- Ti2SnO6 (space group C222): SevenNet-0 (machine-learned potential) (remark: doubtful: the cell and its end members may not have kept one structure) formation energy referenced to the P6222 phases of TiO2 and SnO2 -31.90 meV/atom